crystal & space group & functional & result \\
\hline
In7Br9 & Pa-3 & r2SCAN+rVV10 & electrons per atom (filled shells, In 5s) 1.7; band centre from the valence band top (filled shells, In 5s) -2.70 eV; electrons per atom (filled shells, In 5p) 1.0; electrons per atom (filled shells, Br 4p) 5.3; band centre from the valence band top (filled shells, Br 4p) -2.67 eV \\
NaLiCe2Br8 & P2/m & r2SCAN+U & volume 33.7 Å³ per atom \\
Sr4Nb3VO12 & Im-3m & r2SCAN+U & volume 12.9 Å³ per atom \\
TiZn2 & Fd-3m & DFT-r2SCAN & reflectance (450 nm) 47 %; reflectance (550 nm) 54 %; reflectance (633 nm) 58 %; reflectance (650 nm) 58 % \\